Calculated properties

At the RPBE//r2SCAN+rVV10 level, the reaction Al(acac)2* + F* + Hacac(g) → Al(acac)3* + HF(g) at a top Al atom (originally bonded to 5 F) on amorphous AlF3 (a-AlF3) (lateral cell area of 1.39 nm²) (remark: not checked against measurements; a state may be metastable; crowded by its periodic images; one site of one small amorphous model) shows an energy of reaction for ligand uptake of 1.68 eV.

According to ωB97M-V//r2SCAN+rVV10, the reaction Hf* + F* + Zn(C2H5)2(g) → Hf(C2H5)* + ZnF(C2H5)(g) at a top Hf atom (originally bonded to already come out onto the surface, 6.3 Å from its site, and has 6 F) on fluorinated monoclinic HfO2(-111), with 18.3 F per nm² (in a rebuilt form of the surface, 1.31 nm² cell) (remark: not checked against measurements; the surface has many rebuilt forms, and lower ones may exist; the surface is metastable, as it has a lower form) has an energy of reaction for ligand uptake of 1.06 eV.